DFT results

[HSE06] Ca2FeMoO6 (space group P21/c), (010) surface, 5.5 Å film: largest on-site spin moment = 3.846 μB
[DD-r²SCANH] stannite-type Cu2ZnGeS4, niobium at the germanium position, on 1 of 5 sublattice sites: theoretical largest eigenvalue gap in the neighborhood of the Fermi level = 1.470 eV, theoretical E_LUMO − E_HOMO = 1.470 eV, net spin magnetic moment per cell = 1 μB, largest on-site spin moment = 0.657 μB; vs expt.: undoped Cu2ZnGeS4 (stannite, I-42m): band gap 2.25 eV (300 K, direct)
[PBEsol] Hf2RuAu6 (space group C2/m, #12): theoretical bandgap = 0.00 eV
[HSE06] KCuC2 (space group P42/mmc, #131): theoretical largest eigenvalue gap in the neighborhood of the Fermi level = 3.131 eV, theoretical E_LUMO − E_HOMO = 3.131 eV